DFT results

r²SCAN gives Y12MnCo4Pb (Immm) a volume of 25.5 Å³ per atom.
r²SCAN predicts that SnCuSc (F$\bar{4}$3m, cubic) has a relative energy of the ZrBeSi-type form of 105 meV per atom.
r2SCAN+DMFT at 600 K with a fixed double counting, paramagnetic predicts that LiFeAs (lithium iron arsenide) (P4/nmm, tetragonal) (double counting: fixed, bands: r2scan, kelvin: 600) has a paramagnet's gap by DMFT of 0.0 eV, a paramagnet's largest lasting local moment along one axis by DMFT of 0.50 μB and a largest instantaneous local moment along one axis by DMFT of 1.84 μB.
r2SCAN+rVV10 gives ReHgCl$_6$ (C2, monoclinic) an energy of formation of -0.89 eV per atom.
r²SCAN gives TiNbSn2 (C2) a volume of 20.3 Å³ per atom.
r2SCAN+rVV10 gives NbO$_4$C (R$\bar{3}$m, rhombohedral) a density of 3.52 g/cm³, an energy above competing phases of 348 meV/atom, a cohesive energy of 6.19 eV/atom and a states at Fermi level of 0.17 per eV per atom.
r²SCAN predicts that ZnCoVTi$_2$Si (Pc, monoclinic) (remark: the magnetic order is undecided) has a net moment of 0.19 μB per atom.
r²SCAN gives V$_2$TiC (P4/nmm, tetragonal) a shear modulus of 88 GPa and a Young's modulus of 227 GPa.
r2SCAN+rVV10 gives NiCu2GeP4 (P21) a volume of 15.5 Å³ per atom.
r2SCAN+rVV10 predicts that Bi2MoO5 (P-1) has a volume of 18.2 Å³ per atom.
r2SCAN+U gives CoB$_2$O$_4$ (cobalt metaborate) (Cc, monoclinic) a density of 4.09 g/cm³ and an energy above competing phases of 68 meV/atom.
r²SCAN gives BaLa2Se4 (I-42d) a net moment of 0.00 μB per atom.
r2SCAN+rVV10 predicts that VYS$_3$ (C2/m, monoclinic) (remark: the magnetic order is undecided) has a largest atomic moment of 1.69 μB, a magnetisation of 0.22 T and a lead of parallel spins over the best other order of 0.4 meV per magnetic atom.
r²SCAN predicts that HfSrF$_6$ (Fm$\bar{3}$m, cubic) has an energy of formation of -4.13 eV per atom.
r²SCAN gives CsMn8GaGeSe4 (P4/mmm) a density of 4.53 g/cm³, an energy above competing phases of 43 meV/atom and a cohesive energy of 3.55 eV/atom.
r2SCAN+U predicts that Fe$_3$MnF$_{10}$ (P1, triclinic) has an energy of formation of -2.65 eV per atom.
GGA-PBEsol predicts that the (101) surface of LiFe2Mo3N6 (Cmcm) has a surface energy of 2.04 J/m².
r²SCAN predicts that the NiAs-type nickel antimonide(10$\bar{1}$2) surface (spin-restricted) has a surface energy of 0.99 J/m².
HSE gives MnLi$_6$O$_4$ (P4$_2$/nmc, tetragonal) a largest atomic moment of 3.97 μB, a magnetisation of 0.00 T and a lead of parallel spins over the best other order of -2 meV per magnetic atom.
r2SCAN+rVV10 gives Li$_2$C$_2$O$_4$·6H$_2$O (P$\bar{1}$, triclinic) an energy of formation of -1.26 eV per atom.
r2SCAN+rVV10 predicts that ZnAl2SnO5 (Cm) has a density of 5.24 g/cm³, an energy above competing phases of 70 meV/atom, a cohesive energy of 5.54 eV/atom and a states at Fermi level of 0.00 per eV per atom.
r²SCAN predicts that ZrNiN$_2$ (Pnma, orthorhombic) has a net moment of 0.00 μB per atom.
r²SCAN gives Ti2TcO6 (P-31m) an energy of formation of -2.70 eV per atom.
r²SCAN gives the Sn$_2$TlV$_9$(11$\bar{2}$1) surface (P$\bar{3}$c1, trigonal) a surface energy of 1.99 J/m².
r²SCAN gives Cu$_6$Y$_5$ (Cmmm, orthorhombic) an energy of formation of -0.23 eV per atom.
Experimentally, Cu3Si (phase not stated) has a formation enthalpy of -13.6 kJ/mol. r²SCAN predicts that Cu3Si (Pmmn) (no spin) has an energy of formation of -0.06 eV per atom.
r2SCAN+rVV10 gives BiPdCo$_2$ (P3, trigonal) a density of 10.66 g/cm³, an energy above competing phases of 130 meV/atom, a cohesive energy of 4.27 eV/atom and a states at Fermi level of 0.61 per eV per atom.
r2SCAN+U predicts that the (111) surface of MnFeF5 (Cmcm) has a surface energy of 0.46 J/m².
GGA-PBEsol gives the Mo$_3$VMgN$_6$(0001) surface (P$\bar{6}$c2, hexagonal) a work function of 3.20 eV.
r2SCANh predicts that Bi$_2$O$_3$ (bismuth trioxide) (I2$_1$3, cubic) has a net moment of 0.00 μB per atom.
r²SCAN gives PdCoSrAs$_2$ (I$\bar{4}$m2, tetragonal) a density of 6.81 g/cm³, an energy above competing phases of 63 meV/atom, a cohesive energy of 3.95 eV/atom and a states at Fermi level of 0.48 per eV per atom.
r2SCANh predicts that CaHfB$_6$H$_{24}$ (Fm$\bar{3}$, cubic) has a mean energy to give off all its H2 of 0.28 eV per molecule and a mass that it can give off as H2 of 7.86 %.